First-principles data

α-cristobalite SiO$_{2}$ (101) slab, Si-CH$_{3}$ coverage 4.9 nm⁻², etch step (*O)3Si(CH3) + HF(g) + HF(g) → (*O)2SiF(CH3) + *OH + HF(g) (HF breaking the Si-O back bond, with a second HF as the proton's relay), 1.63 nm² cell / rev-vdW-DF2//r2SCAN+rVV10 (remark: not checked against measurements; a better way to the gas may need less) / desorption energy of the gaseous product 0.17 eV